Computed values

| Crystal | Space group | Case | experimental value | Method | Remark | Result |
|---|---|---|---|---|---|---|
| silver zinc gallium telluride AgZnGaTe3 | Cm, #8 | (010)-oriented surface, 10.8 Å thick film | - | AM05 | - | electron affinity (EA) 3.59 eV |
| CsMnBiCl6 | P312 | (11-20) surface, 6.8 Å film | - | HSE06 | - | calculated Eg 4.82 eV |
| niobium telluride Nb2Te3 | C2/m, #12 | (010)-oriented surface, 3.6 Å thick film | - | r2SCAN | doubtful: it includes the strain energy of another functional's geometry | γ_surf 0.59 J/m2 |
| ordered Ga0.75Al0.25As0.5Sb0.5 | Pm, #6 | - | - | evGW@r2SCAN | - | calculated widest band gap in the vicinity of the Fermi level 0.504 eV; calculated energy gap between occupied and unoccupied states 0.504 eV |
| intermetallic Ta3Ru2Al (110) | P4/mmm, #123 | 4.2 Å thick film | - | r2SCAN+SOC | - | vacuum work function 4.36 eV |
| Al6BP7 | R3m, #160 | - | - | SCAN+rVV10 | - | calculated widest band gap in the vicinity of the Fermi level 1.381 eV; calculated energy gap between occupied and unoccupied states 1.381 eV |
| hcp Ni | P63/mmc | (10-11) surface, 7.5 Å film | Ni (Fm-3m): mean surface energy = 1.94 J/m² (at melting point, in vacuum, zero creep) | EAM (force field) | - | γ_surf 1.76 J/m2 |
| silver nickel oxide Ag2NiO2 | R-3m, #166 | N replacing O (N_O), 12.5% N doping | - | PBEsol | - | lattice parameter along the a axis 2.853 angstrom; unit cell dimension c 24.82 angstrom; average bond length at the dopant site (3 nearest neighbors) 1.891 angstrom; relative change in mean atomic volume -0.451 % |
| Co3AuSn2 | P-3m1 | (10-10) surface, 14.9 Å film | - | r2SCAN+rVV10 | - | density of states within about 0.2 eV of the Fermi energy 0.534 states/eV per atom; near-EF spin polarization -36.64 %; maximum local spin moment 1.975 Bohr magnetons |
| intermetallic Ti5In3 | Cmmm, #65 | neutral vacant In site (Va_In) (next to 2 In and 10 Ti), 32-site supercell | - | HSE12s | - | density of states within about 0.4 eV of the Fermi energy 0.845 states/eV per atom |
| ordered In0.8Ga0.2Te0.6Se0.4 (11-20) | R-3m, #166 | 4.2 Å thick film | - | PBEsol | - | γ_surf 0.23 J/m2 |
| Y4Ga2N | I4/mmm | - | - | LDA | - | calculated Eg 0.00 eV |
| Hf2TiN2O3 | Amm2 | neutral Hf-on-Ti antisite, 48-atom cell | - | HSE06 | - | mean radial shift ⟨Δr⟩ of the defect's first neighbours (negative if inward) 0.068 angstrom; maximum host-atom displacement 0.105 angstrom |
| intermetallic MnFe7 | Cmmm, #65 | - | - | r2SCAN | doubtful | lowest zone-center optical phonon frequency (negative if imaginary) -51.49 cm⁻¹ |
| intermetallic V4Mo5 | C2/m, #12 | - | - | r2SCAN+rVV10 | - | density of states within about 0.4 eV of the Fermi energy 0.667 states/eV per atom |
| Zr5Mo | P4/mmm | - | - | r2SCAN | - | E_form 0.05 eV atom⁻¹ |
| BaCuCrTeS2 | P21/m, #11 | - | - | r2SCAN | - | mean bond length at the Te site for 3-fold coordination 2.754 angstrom; mean bond length at the S site for 3-fold coordination 2.421 angstrom |
| Hg6SSe5 | C2, #5 | Sb replacing Se (Sb_Se) (site 2 of 3), 1 in every 15 substituted | - | r2SCAN+rVV10 | - | total magnetic moment per cell 1 Bohr magnetons; maximum local spin moment 0.283 Bohr magnetons |
| Nb2MoVS8 | P-6m2 | Se substituting for S (site 2 of 4), 1 in 24 | - | HSE06+D3(BJ) | - | density of states within about 0.4 eV of the Fermi energy 0.159 states/eV per atom; near-EF spin polarization -49.65 %; total magnetic moment per cell 8.481 Bohr magnetons; maximum local spin moment 1.082 Bohr magnetons |
| La3Cu4P4O2 (101) | I4/mmm, #139 | 3.9 Å thick film | - | PBEsol | - | density of states within about 0.2 eV of the Fermi energy 0.261 states/eV per atom |
| rubidium palladium phosphide Rb2PdP2 | Cmcm, #63 | (100)-oriented surface, 6.5 Å thick film | - | vdW-DF-C09 | - | E_vac − E_VBM 1.01 eV |
| PdPt9Al6 | Pm | far pair | - | r2SCAN+SOC | - | density of states within about 0.4 eV of the Fermi energy 0.284 states/eV per atom |
| Fe2NiTe2 | - | sheet | - | PBEsol | - | density of states within about 0.4 eV of the Fermi energy 0.842 states/eV per atom; near-EF spin polarization -29.38 %; maximum local spin moment 2.250 Bohr magnetons |
| JBW-type SiO2 | - | neutral vacant Si site (Va_Si) (site 2 of 2), 36-site supercell | undoped SiO2 (phase not stated): band gap = 9.0 eV (300 K) | HSE06 | - | calculated widest band gap in the vicinity of the Fermi level 3.052 eV; calculated energy gap between occupied and unoccupied states 2.997 eV; total magnetic moment per cell 4 Bohr magnetons; maximum local spin moment 0.757 Bohr magnetons |